Calculations on SiH3I(ads) → SiH3(ads) + I(ads) on Si-terminated RhSi(011) (MnP type, axes b < a < c) with RPBE//rev-vdW-DF2 (remark: a pose with a barely broken bond is lower; no saddle was found on the path) yield a forward barrier on the proposed reaction coordinate, measured from the adsorbed reactant of 0.25 eV.
Calculations on an isolated C⁰–Rb⁰ atom pair (lowest electronic state found, head-on collision, by centre-of-mass energy) with scalar-relativistic MP2 (remark: not checked against measurements) yield a distance of closest approach r0 at E = 1000 eV of 0.390 Å and a distance of closest approach r0 at E = 3000 eV of 0.2417 Å.
Calculations on a 6-atom Ag cluster on Si(100)-(2×1), with one H on each dimer atom (lowest heaped or upright form) with r2SCAN+rVV10 yield a shortest Ag-Ag bond length in the cluster of 2.61 Å, a shortest interatomic distance to H in the surface of 1.79 Å, a qB(cluster) of 0.03 e, a net Hirshfeld spin moment of the cluster of 0.0 μB and an adhesion energy relative to the free cluster frozen in its supported geometry (positive = bound) of 2.46 eV.
With r2SCAN+rVV10, we obtain for an isolated Co adatom on Cu(111) under 1.5% biaxial compressive strain a shortest interatomic distance to Cu at the equilibrium adsorption site (lowest in energy) of 2.37 Å, a height above the topmost atom of the clean surface at the most stable adsorption site of 1.84 Å, a Bader charge q in the most favorable site of 0.23 e, an abs(ms) of the adatom from Hirshfeld partitioning, lowest-energy adsorption site of 2.10 μB and an E(hcp) − E(fcc) of 0.014 eV.
Calculations on a V_O–2F complex near the a-SiO2/a-InGaZnO4 interface in model 2 (0.5 Å into the amorphous SiO2 from interface 2) with HSE06 hybrid DFT (remark: one site in one model; includes a wider rearrangement of the stack; not checked against measurements) yield a −ΔE for the capture of 2 free F atoms, with q = 0 before and after capture of 10.04 eV, a total binding energy with respect to 2 isolated F atoms (positive = stable), Fermi level at the a-InGaZnO4 valence band edge of 4.84 eV, a −ΔE for the capture of 2 free F atoms, EF at midgap of a-InGaZnO4 of 7.46 eV and a total binding energy with respect to 2 isolated F atoms (positive = stable), Fermi level at the a-InGaZnO4 conduction band edge of 10.04 eV.
With r2SCAN+rVV10, we obtain for one Ar atom in methyl-terminated OSG (SiCOH) with Me/Si ≈ 0.67 (Si27C18O45H54 cell) (at one cell's lowest site, centred 3.14 Å from the nearest atom of the undisturbed glass, closest contact Ar to H 3.19 Å, at rest) (remark: the glass is a bond-switching model) a guest harm. vib. freq. (highest, glass fixed) of 70 cm-1, a guest harm. vib. freq. (2nd highest, glass fixed) of 60 cm-1 and a 3rd highest harmonic frequency of the guest (host atoms fixed) of 30 cm-1.
Calculations on the gas-phase dissociative electron attachment e⁻ + MoO2HCl → MoO2H⁻ + Cl with PBE0-D3(BJ)//ωB97X-D3(BJ) (remark: not checked against measurements) yield a thermochemical threshold Eth(0 K) of 2.22 eV.
With PBEsol on r2SCAN+rVV10 geometries, we obtain for N_O at the 180° domain wall on (100) in polar orthorhombic HfO2 (space group Pca2_1) (with the tetragonal pattern reversed and the polar layers in register, charge -1, defect at (0.25, 0.25, 0.25) of the non-polar parent's cell, 4-fold O site, one defect per 51 Å² of wall) (remark: not checked against measurements; uncorrected for its images' field, which can attract the wall) an energy of attraction between the defect and the domain wall (negative if they repel) of -0.006 eV and a magnitude of the energy change of the defect from one domain to the other of 0.002 eV.